Simulation summary

amorphous MoO3 with 4.1 OH per nm² (a model of molybdenum's native oxide), carrying the product of O-H* + Mo(NMe2)4 → O-Mo(NMe2)3* + HNMe2, reaction Mo(NMe2)3* + H2 → MoH(NMe2)2* + HNMe2, supercell area 1.46 nm², p<sub>gas</sub> = 10 Pa by transition-state theory on optB88-vdW//r2SCAN+rVV10 (remark: not checked against measurements; a spin crossing wasn't calculated; a structure isn't fully relaxed; includes a rearrangement of the surface; its electronic state is in doubt; one patch of a glass that a learned potential made; the precursor's own reaction is doubtful) => log10 of net reaction events per site per second at 150 °C, disregarding competing reactions -9.3, log10 of net reaction events per site per second at 250 °C, disregarding competing reactions -7.2, log10 of net reaction events per site per second at 350 °C, disregarding competing reactions -5.7, log10 of net reaction events per site per second at 450 °C, disregarding competing reactions -4.6
clean (110) facet of W, reaction [C4H9S]* + MoCp2H2 → H* + [C4H9S]MoH(C5H5)2 (MoCp2H2 = bis(cyclopentadienyl)dihydridomolybdenum) at a full inhibitor layer of butanethiol (bound by BuSH → C4H9S* + ½ H2; 6.1 per nm²), less one molecule per cell,, supercell area 1.48 nm², p<sub>gas</sub> = 10 Pa by transition-state theory on optB88-vdW//r2SCAN+rVV10 (remark: not checked against measurements; from a constrained structure, not a true saddle; other bonds change too; the reference layer relaxed to a lower form; the top may be a constrained point on the way into the layer; with estimated vibrations) => log10 of net reaction events per site per second at 150 °C, disregarding competing reactions -32.8, log10 of net reaction events per site per second at 250 °C, disregarding competing reactions -26.7, log10 of net reaction events per site per second at 350 °C, disregarding competing reactions -22.5
Si(100)-(2×1) with one Si–OH and one Si–H per dimer and all Si–OH sites along the same edge of the row, reaction Ru(tmm)(CO)3 → Ru(tmm)(CO)2* + CO (Ru(tmm)(CO)3 = tricarbonyl(trimethylenemethane)ruthenium) at a full inhibitor layer of (dimethylamino)trimethylsilane (bound by SiMe3(NMe2) + H* → SiC3H9* + C2H7N; 3.4 per nm²), supercell area 1.18 nm², p<sub>gas</sub> = 10 Pa by transition-state theory on optB88-vdW//r2SCAN+rVV10 (remark: not checked against measurements; a surface atom is drawn up, over an unknown barrier; from a constrained structure, not a true saddle; its electronic state is in doubt; other bonds change too; the final products' energy is unknown; with estimated vibrations) => log10 of net reaction events per site per second at 150 °C, disregarding competing reactions -57.1, log10 of net reaction events per site per second at 250 °C, disregarding competing reactions -46.3, log10 of net reaction events per site per second at 350 °C, disregarding competing reactions -38.9
amorphous Si3N4 with 4.3 NH2 and 4.3 NH per nm², reaction [C6H5O]* + HfCl4 → Cl* + [C6H5O]HfCl3 at a full inhibitor layer of phenol (bound by phenol → C6H5O* + H*; 1.7 per nm²), less one molecule per cell,, 1.16 nm² cell, gas at 10 Pa by transition-state theory on ωB97M-V//r2SCAN+rVV10 (remark: not checked against measurements; an unconfirmed saddle; its edge-sharing tetrahedra may be unusually reactive; one patch of a glass that a learned potential made; the slab has a lower form; with estimated vibrations) => log10 of net reaction events per site per second at 150 °C, disregarding competing reactions -13.9, log10 of net reaction events per site per second at 250 °C, disregarding competing reactions -8.8, log10 of net reaction events per site per second at 350 °C, disregarding competing reactions -5.2
amorphous Ta2O5 with 4.7 OH per nm², carrying the product of O-H* + MoO2Br2 → O-MoO2Br* + HBr, reaction MoO2Br* + H2 → MoHOBr(OH)*, 1.27 nm² cell, gas at 10 Pa by transition-state theory on optB88-vdW//r2SCAN+rVV10 (remark: not checked against measurements; one patch of a glass that a learned potential made; the precursor's own reaction is doubtful; the product can fall back, so it assumes a further step that takes 1 s; the reference surface relaxed to a lower form; the slab has a lower form; with estimated vibrations) => log10 of net reaction events per site per second at 150 °C, disregarding competing reactions -19.9, log10 of net reaction events per site per second at 250 °C, disregarding competing reactions -18.4, log10 of net reaction events per site per second at 350 °C, disregarding competing reactions -17.3, log10 of net reaction events per site per second at 450 °C, disregarding competing reactions -16.5
bare amorphous HfO<sub>2</sub> substrate, reaction O-[C3H9Si]* + Hf(NMe2)4 → O-Hf(NMe2)3* + [C3H9Si]NMe2 (Hf(NMe2)4 = tetrakis(dimethylamido)hafnium) at a full inhibitor layer of (dimethylamino)trimethylsilane (bound by SiMe3(NMe2) → SiC3H9* + C2H6N*; 0.8 per nm²), supercell area 1.19 nm², p<sub>gas</sub> = 10 Pa by transition-state theory on r2SCAN+rVV10 (remark: not checked against measurements; one patch of a glass that a learned potential made; with estimated vibrations) => log10 of net reaction events per site per second at 150 °C, disregarding competing reactions -3.6, log10 of net reaction events per site per second at 250 °C, disregarding competing reactions -3.1, log10 of net reaction events per site per second at 350 °C, disregarding competing reactions -4.0
amorphous Al<sub>2</sub>O<sub>3</sub> surface of 7.2 OH/nm² carrying the O-MoOF<sub>3</sub>* product of the MoOF<sub>4</sub> step O-H* + MoOF<sub>4</sub> → O-MoOF<sub>3</sub>* + HF, reaction MoOF3* + H2 → MoHF3(OH)*, supercell area 1.11 nm², p<sub>gas</sub> = 10 Pa by transition-state theory on optB88-vdW//r2SCAN+rVV10 (remark: not checked against measurements; a lower path may exist; one patch of a glass that a learned potential made; the product can fall back, so it assumes a further step that takes 1 s; the slab has a lower form; with estimated vibrations) => log10 of net reaction events per site per second at 150 °C, disregarding competing reactions -25.3, log10 of net reaction events per site per second at 250 °C, disregarding competing reactions -22.7, log10 of net reaction events per site per second at 350 °C, disregarding competing reactions -20.9, log10 of net reaction events per site per second at 450 °C, disregarding competing reactions -19.7
bare TiC(100), reaction RuO4 → RuO2* + O* + O*, 1.21 nm² cell, gas at 10 Pa by transition-state theory on rev-vdW-DF2//r2SCAN+rVV10 (remark: this method missed its lab check on sticking probabilities; a structure isn't fully relaxed; its electronic state is in doubt; the path was followed in a higher electronic state) => log10 of net reaction events per site per second at 150 °C, disregarding competing reactions -2.3, log10 of net reaction events per site per second at 250 °C, disregarding competing reactions 0.7, log10 of net reaction events per site per second at 350 °C, disregarding competing reactions 2.7, log10 of net reaction events per site per second at 450 °C, disregarding competing reactions 3.8
clean (0001) facet of Co, reaction MoO2Cl2 → MoOCl2* + O* at a full inhibitor layer of butylphosphonic acid (bound by BuPO3H2 → PC4H10O3* + ½ H2; 5.4 per nm²), less one molecule per cell,, supercell area 1.47 nm², p<sub>gas</sub> = 10 Pa by transition-state theory on optB88-vdW//r2SCAN+rVV10 (remark: not checked against measurements; from a constrained structure, not a true saddle; the inhibitors move aside, over an unknown barrier; the product can fall back, so it assumes a further step that takes 1 s; the top may be a constrained point on the way into the layer; with estimated vibrations) => log10 of net reaction events per site per second at 250 °C, disregarding competing reactions -6.7, log10 of net reaction events per site per second at 400 °C, disregarding competing reactions -8.2, log10 of net reaction events per site per second at 550 °C, disregarding competing reactions -9.1
bare cubic TaN(100), distorted, reaction Hf(NMe2)4 → Hf(NMe2)3* + NMe2* (Hf(NMe2)4 = tetrakis(dimethylamido)hafnium) at a full inhibitor layer of aniline (bound by aniline → C6H6N* + ½ H2; 3.9 per nm²), 1.54 nm² cell, gas at 10 Pa by transition-state theory on r2SCAN+rVV10 (remark: not checked against measurements; a structure isn't fully relaxed; from a constrained structure, not a true saddle; its electronic state is in doubt; the final products' energy is unknown; the ideal slab's distortion is peculiar to this cell; with estimated vibrations) => log10 of net reaction events per site per second at 150 °C, disregarding competing reactions -47.3, log10 of net reaction events per site per second at 250 °C, disregarding competing reactions -39.6, log10 of net reaction events per site per second at 350 °C, disregarding competing reactions -34.3
clean (0001) facet of Ru, reaction Hf(MeCp)2Me2 → C14H19Hf* + H* (by C-H scission; Hf(MeCp)2Me2 = dimethylbis(methylcyclopentadienyl)hafnium) at a full inhibitor layer of butanethiol (bound by BuSH → C4H9S* + ½ H2; 5.7 per nm²), supercell area 1.57 nm², p<sub>gas</sub> = 10 Pa by transition-state theory on rev-vdW-DF2//r2SCAN+rVV10 (remark: not checked against measurements; from a constrained structure, not a true saddle; the final products' energy is unknown; with estimated vibrations) => log10 of net reaction events per site per second at 150 °C, disregarding competing reactions -67.1, log10 of net reaction events per site per second at 250 °C, disregarding competing reactions -55.0, log10 of net reaction events per site per second at 350 °C, disregarding competing reactions -46.6
clean (111) facet of Cu, reaction HfCp(NMe2)3 → Hf(C5H5)(NMe2)2* + NMe2* (HfCp(NMe2)3 = (cyclopentadienyl)tris(dimethylamido)hafnium) at a full inhibitor layer of octylphosphonic acid (bound by OctPO3H2 → PC8H18O3* + ½ H2; 5.4 per nm²), less one molecule per cell,, supercell area 1.48 nm², p<sub>gas</sub> = 10 Pa by transition-state theory on optB88-vdW//r2SCAN+rVV10 (remark: not checked against measurements; a surface atom is drawn up, over an unknown barrier; from a constrained structure, not a true saddle; the final products' energy is unknown; the inhibitors move aside, over an unknown barrier; the reference layer relaxed to a lower form; with estimated vibrations) => log10 of net reaction events per site per second at 150 °C, disregarding competing reactions -50.3, log10 of net reaction events per site per second at 250 °C, disregarding competing reactions -41.7, log10 of net reaction events per site per second at 350 °C, disregarding competing reactions -35.9
amorphous SiO<sub>2</sub> surface bearing 4.1 OH groups per nm², reaction O-H* + SiH2I2 → O-SiH2I* + HI at a full inhibitor layer of (dimethylamino)trimethylsilane (bound by SiMe3(NMe2) + H* → SiC3H9* + C2H7N; 2.8 per nm²), less one molecule per cell,, supercell area 1.45 nm², p<sub>gas</sub> = 10 Pa by transition-state theory on ωB97M-V//r2SCAN+rVV10 (remark: not checked against measurements; from a constrained structure, not a true saddle; one patch of a glass that a learned potential made; the slab has a lower form; with estimated vibrations) => log10 of net reaction events per site per second at 250 °C, disregarding competing reactions -4.4, log10 of net reaction events per site per second at 400 °C, disregarding competing reactions -3.7, log10 of net reaction events per site per second at 550 °C, disregarding competing reactions -3.2
Si<sub>0.5</sub>Ge<sub>0.5</sub>(100) with Si–Ge dimers each carrying OH on the Si and H on the Ge, the OH alternating sides along the row, reaction Ge-H* + MoO2Cl2 → Ge-(MoO2Cl2·H)*, supercell area 1.22 nm², p<sub>gas</sub> = 10 Pa by transition-state theory on HSE06-D3(BJ)//r2SCAN+rVV10 (remark: r2SCAN+rVV10 missed its lab check on sticking probabilities; a lower, reacted state exists; one random arrangement of the alloy; the product can fall back, so it assumes a further step that takes 1 s; with estimated vibrations) => log10 of net reaction events per site per second at 150 °C, disregarding competing reactions -2.8, log10 of net reaction events per site per second at 250 °C, disregarding competing reactions -5.0, log10 of net reaction events per site per second at 350 °C, disregarding competing reactions -6.4, log10 of net reaction events per site per second at 450 °C, disregarding competing reactions -7.5
pristine (100) surface of TiN, reaction MoO2Cl2 → MoO2Cl2* (between the inhibitors) at a full inhibitor layer of butylsilane (bound by SiH3(nBu) → SiC4H11* + ½ H2; 5.6 per nm²), supercell area 1.78 nm², p<sub>gas</sub> = 10 Pa by transition-state theory on rev-vdW-DF2//r2SCAN+rVV10 (remark: not checked against measurements; from a constrained structure, not a true saddle; the reference layer relaxed to a lower form; the top may be a constrained point on the way into the layer; with estimated vibrations) => log10 of net reaction events per site per second at 250 °C, disregarding competing reactions -30.4, log10 of net reaction events per site per second at 400 °C, disregarding competing reactions -23.7, log10 of net reaction events per site per second at 550 °C, disregarding competing reactions -19.4
AlN(0001), with NH2 on three in four of the top Al atoms and NH3 on the rest, carrying the product of RuCpEt(CO)2 → Ru(C5H5)Et(CO)* + CO, reaction Ru(C5H5)Et(CO)* + H2 → Ru(C5H5)Et(CO)(H2) (which leaves the surface, with the co-reactant's H-H bond parted), supercell area 1.00 nm², p<sub>gas</sub> = 10 Pa by transition-state theory on ωB97M-V//r2SCAN+rVV10 (remark: not checked against measurements; the polar slab has an unscreened field; the precursor's own reaction is doubtful) => log10 of net reaction events per site per second at 150 °C, disregarding competing reactions -2.6, log10 of net reaction events per site per second at 250 °C, disregarding competing reactions -1.2, log10 of net reaction events per site per second at 350 °C, disregarding competing reactions -0.2, log10 of net reaction events per site per second at 450 °C, disregarding competing reactions 0.6
clean (111) facet of Pt, reaction Ru(dmpd)2 → C14H21Ru* + H* (by C-H scission; Ru(dmpd)2 = bis(2,4-dimethylpentadienyl)ruthenium), supercell area 1.07 nm², p<sub>gas</sub> = 10 Pa by transition-state theory on r2SCAN+rVV10 (remark: this method missed its lab check on sticking probabilities; a higher saddle may lie on the way; assumes that the H is carried off; its electronic state is in doubt; the adsorbed molecule has a nearly broken bond) => log10 of net reaction events per site per second at 150 °C, disregarding competing reactions 0.4, log10 of net reaction events per site per second at 250 °C, disregarding competing reactions 3.0, log10 of net reaction events per site per second at 350 °C, disregarding competing reactions 4.0, log10 of net reaction events per site per second at 450 °C, disregarding competing reactions 4.1
Cu<sub>2</sub>O(100) surface with 5.6 bridging OH per nm² (a model of copper's native oxide), on which O-H* + MoO<sub>2</sub>Br<sub>2</sub> has given O-MoO<sub>2</sub>Br* + HBr, carrying that product, reaction MoO2Br* + H2 → MoHOBr(OH)*, supercell area 1.43 nm², p<sub>gas</sub> = 10 Pa by transition-state theory on optB88-vdW//r2SCAN+rVV10 (remark: not checked against measurements; a lower path may exist; the path was followed in a higher electronic state; the product can fall back, so it assumes a further step that takes 1 s; with estimated vibrations) => log10 of net reaction events per site per second at 150 °C, disregarding competing reactions -17.8, log10 of net reaction events per site per second at 250 °C, disregarding competing reactions -16.5, log10 of net reaction events per site per second at 350 °C, disregarding competing reactions -15.7, log10 of net reaction events per site per second at 450 °C, disregarding competing reactions -15.1
hydroxylated hexagonal La<sub>2</sub>O<sub>3</sub>(0001) slab with a surface OH concentration of 10.0 nm⁻², reaction [C4H9S]* + HfCl4 → Cl* + [C4H9S]HfCl3 at a full inhibitor layer of butanethiol (bound by BuSH + OH* → C4H9S* + H2O; 5.8 per nm²), less one molecule per cell,, supercell area 1.20 nm², p<sub>gas</sub> = 10 Pa by transition-state theory on rev-vdW-DF2//r2SCAN+rVV10 (remark: not checked against measurements; from a constrained structure, not a true saddle; other bonds change too; the slab has a lower form; the surface has many forms, and lower ones may exist; the true top may be higher; with estimated vibrations) => log10 of net reaction events per site per second at 150 °C, disregarding competing reactions -9.0, log10 of net reaction events per site per second at 250 °C, disregarding competing reactions -7.8, log10 of net reaction events per site per second at 350 °C, disregarding competing reactions -6.9
clean (110) facet of Mo, reaction MoCl5 → MoCl4* + Cl* at a full inhibitor layer of (dimethylamino)dimethyl(octyl)silane (bound by SiMe2(nOct)(NMe2) → SiC12H28N* + ½ H2; 2.6 per nm²), supercell area 1.54 nm², p<sub>gas</sub> = 10 Pa by transition-state theory on optB88-vdW//r2SCAN+rVV10 (remark: not checked against measurements; a product has no bond to the surface, and might desorb; each molecule is taken to wait as the bound ion; from a constrained structure, not a true saddle; the adsorbed precursor is ionized, so this holds only at about one per cell; the product can fall back, so it assumes a further step that takes 1 s; with estimated vibrations) => log10 of net reaction events per site per second at 250 °C, disregarding competing reactions -4.2, log10 of net reaction events per site per second at 400 °C, disregarding competing reactions -0.6, log10 of net reaction events per site per second at 550 °C, disregarding competing reactions 0.6
hydroxylated monoclinic ZrO<sub>2</sub> (-111) surface, 4.5 bridging OH/nm², with the reaction product of O-H* + MoOCl<sub>4</sub> → O-MoOCl<sub>3</sub>* + HCl, reaction MoOCl3* + H2 → MoHCl3(OH)*, supercell area 1.33 nm², p<sub>gas</sub> = 10 Pa by transition-state theory on rev-vdW-DF2//r2SCAN+rVV10 (remark: not checked against measurements; the product can fall back, so it assumes a further step that takes 1 s; with estimated vibrations) => log10 of net reaction events per site per second at 150 °C, disregarding competing reactions -21.4, log10 of net reaction events per site per second at 250 °C, disregarding competing reactions -19.5, log10 of net reaction events per site per second at 350 °C, disregarding competing reactions -18.2, log10 of net reaction events per site per second at 450 °C, disregarding competing reactions -17.3
amorphous WO3 with 4.1 OH per nm² (a model of tungsten's native oxide), reaction C5H13O2Si* + H2O → C5H14O3Si + H* at a full inhibitor layer of trimethoxy(propyl)silane (bound by Si(nPr)(OMe)3 + H* → SiC5H13O2* + CH4O; 2.0 per nm²), 1.46 nm² cell, gas at 10 Pa by transition-state theory on ωB97M-V//r2SCAN+rVV10 (remark: r2SCAN+rVV10 missed its lab check on layers' densities and losses; one patch of a glass that a learned potential made) => log10 of net reaction events per site per second at 150 °C, disregarding competing reactions -8.3, log10 of net reaction events per site per second at 250 °C, disregarding competing reactions -6.7, log10 of net reaction events per site per second at 350 °C, disregarding competing reactions -5.6, log10 of net reaction events per site per second at 450 °C, disregarding competing reactions -4.7
bare C54-TiSi2(001), reaction [C4H9S]* + Hf(NMe2)4 → NMe2* + [C4H9S]Hf(NMe2)3 (Hf(NMe2)4 = tetrakis(dimethylamido)hafnium) at a full inhibitor layer of butanethiol (bound by BuSH → C4H9S* + H*; 5.1 per nm²), less one molecule per cell,, 1.57 nm² cell, gas at 10 Pa by transition-state theory on r2SCAN+rVV10 (remark: not checked against measurements; from a constrained structure, not a true saddle; the slab has a lower form; the true top may be higher; with estimated vibrations) => log10 of net reaction events per site per second at 150 °C, disregarding competing reactions -23.5, log10 of net reaction events per site per second at 250 °C, disregarding competing reactions -20.4, log10 of net reaction events per site per second at 350 °C, disregarding competing reactions -18.3